Simulation summary

At the hybrid DFT (HSE06) level, WV4 (P-1, triclinic) shows a calculated Eg of 0.00 eV.
According to PBEsol+DMFT, LaNi2Sn (R-3m, rhombohedral) has a calculated Eg of 0.00 eV.
At the HSE03 level, ScNi4Ga (Cmmm, orthorhombic) shows a calculated Eg of 0.00 eV.
At the DD-RSH-CAM level, ordered Mg0.125Zn0.875S (P3m1, trigonal) shows a calculated Eg of 4.23 eV.